First-principles data

Within PET-OMAD-S (machine-learned potential), Sn2PbSSe2 (P3m1) is found to have an elastic stiffness constant C44 of 43.66 GPa, a Poisson's ratio (Voigt–Reuss–Hill average) of 0.308, a polycrystalline longitudinal elastic wave velocity vl of 3.539 km/s, a speed of sound (shear waves, polycrystal) of 1.862 km/s and a Debye temperature ΘD from the average sound velocity of 208.9 K.